Computed values

Within optB88-vdW//rev-vdW-DF2, the reaction BH3* + Cl* → BH2* + HCl* on Rh(211) (remark: the same calculation in rev-vdW-DF2 missed its lab check; probably too high; no saddle, and the path may rise further; a reactant or product has no intact minimum) is found to have an energy of the proposed path's top above the separately adsorbed reactants of 1.70 eV.
the surface reaction Al(CH3)3* + RuCl2(CO)3* ⟶ Al(CH3)3Cl* + RuCl(CO)3* on the Al-terminated RuAl(100) slab was studied in optB88-vdW//rev-vdW-DF2 (remark: the same calculation in rev-vdW-DF2 missed its lab check; no saddle, as the path falls straight to the products; the top lies below the separated reactants or products), where its energy of the proposed path's top above the separately adsorbed reactants equals -0.08 eV.
Within optB88-vdW//rev-vdW-DF2, the reaction HCl* + O* → OH* + Cl* on Al/Rh-terminated RhAl(110) (remark: the same calculation in rev-vdW-DF2 missed its lab check; no saddle, as the path falls straight to the products; the top lies below the separated reactants or products) is found to have an energy of the proposed path's top above the separately adsorbed reactants of -0.11 eV.
Within rev-vdW-DF2, *MoNCl<sub>2</sub> + *H → *MoNCl + *HCl over Mo/N-terminated β-phase Mo<sub>2</sub>N(001) (remark: this method missed its lab check; probably too high; no saddle, and the path may rise further) is found to have an energy of the proposed path's top above the separately adsorbed reactants of 2.43 eV.